Computed values

1. Y8IrAg2 [C2/m, #12], 193Ir Mössbauer spectrum: r²SCAN QS(Ir) -2.10 mm/s, Ir-site Vzz -12.9 ×10²¹ V/m², asymmetry parameter of the electric field gradient at Ir 0.57
2. brownmillerite Sr2In2O5 [Ima2, #46], O-site Cl, site 8c at 0.14 0.08 0.44, in the growth that favours it most: r2SCAN with HSE06 band edges (remark: further charges may be stable) defect formation enthalpy with the Fermi energy at midgap 0.54 eV